{"formula": "MgLuCu3Ag", "sg": "R3m", "xc": "HSE06", "density of states within about 0.2 eV of the Fermi level [states/eV per atom]": 0.414}
{"formula": "ZnLi₃", "sg": "Pm3̄m, #221", "case": "on the lattice of ZnAg3", "xc": "LDA", "density of states within about 0.2 eV of the Fermi level [states/eV per atom]": 0.397, "mean Fermi velocity [10⁵ m/s]": 7.656}
{"formula": "RuPt", "sg": "Pm3̄m, #221", "xc": "GW (G0W0@PBEsol)", "density of states within about 0.2 eV of the Fermi level [states/eV per atom]": 1.489, "mean Fermi velocity [10⁵ m/s]": 3.666}
{"formula": "Pd₄AuIn", "sg": "C2/m, #12", "xc": "vdW-DF-cx", "density of states within about 0.2 eV of the Fermi level [states/eV per atom]": 0.483}
{"formula": "HfPtPd₂", "sg": "P4/mmm, #123", "xc": "BEEF-vdW", "density of states within about 0.2 eV of the Fermi level [states/eV per atom]": 0.335, "mean Fermi velocity [10⁵ m/s]": 2.530}
{"formula": "Y₄C₂SbAs", "sg": "P6̄m2, #187", "xc": "MS-PBEl", "density of states within about 0.2 eV of the Fermi level [states/eV per atom]": 0.283}
{"formula": "Ga₃NPAs", "sg": "P3m1, #156", "case": "at 15 GPa", "xc": "HLE17", "density of states within about 0.2 eV of the Fermi level [states/eV per atom]": 0.073}
{"formula": "Ga₄NP₂Bi", "sg": "R3m, #160", "xc": "GGA-PBEsol", "density of states within about 0.2 eV of the Fermi level [states/eV per atom]": 0.236}
{"formula": "Sc₃Ni₂Zn", "sg": "P4/mmm, #123", "case": "-1.2% biaxial strain in the (100) plane", "xc": "GGA-PBEsol", "density of states within about 0.2 eV of the Fermi level [states/eV per atom]": 0.641, "energy relative to the unstrained cell [meV/atom]": 2.506, "mean in-plane stress, positive in tension [GPa]": -1.878}
{"formula": "Cu₄As", "sg": "I4/m, #87", "xc": "PBEsol+D3(BJ)", "density of states within about 0.2 eV of the Fermi level [states/eV per atom]": 0.296}
{"formula": "CaLaIn₄", "sg": "Imm2, #44", "case": "-3% uniaxial strain along [100]", "xc": "r²SCAN", "density of states within about 0.2 eV of the Fermi level [states/eV per atom]": 0.496, "energy relative to the unstrained cell [meV/atom]": 5.743, "uniaxial stress, positive in tension [GPa]": -2.203}
{"formula": "Ni₂Sn", "sg": "P4/nmm, #129", "xc": "SCAN+rVV10", "density of states within about 0.2 eV of the Fermi level [states/eV per atom]": 0.538}
{"formula": "InAlBSb₃", "sg": "Cm, #8", "xc": "GGA-PBEsol", "density of states within about 0.2 eV of the Fermi level [states/eV per atom]": 0.046, "shear modulus (Hill average) [GPa]": 32.47, "Young's modulus (Hill average) [GPa]": 82.46, "Poisson's ratio (Hill average)": 0.270, "Vickers hardness (empirical estimate) [GPa]": 4.902, "longitudinal speed of sound in a polycrystal [km/s]": 4.367}
{"formula": "LaYCo", "sg": "Immm, #71", "xc": "LDA", "density of states within about 0.2 eV of the Fermi level [states/eV per atom]": 0.962}
{"formula": "AuSnBi", "sg": "P3m1, #156", "xc": "r²SCAN", "density of states within about 0.2 eV of the Fermi level [states/eV per atom]": 0.453, "mean Fermi velocity [10⁵ m/s]": 10.88}
{"formula": "NaDyS₂", "sg": "R3̄m, #166", "case": "+2% biaxial strain in the (11-20) plane", "xc": "r²SCAN", "density of states within about 0.2 eV of the Fermi level [states/eV per atom]": 1.084, "mean Fermi velocity [10⁵ m/s]": 0.629, "spin polarisation near the Fermi level [%]": -100, "largest spin moment on one atom [μB]": 4.880, "energy relative to the unstrained cell [meV/atom]": 5.546, "mean in-plane stress, positive in tension [GPa]": 1.891}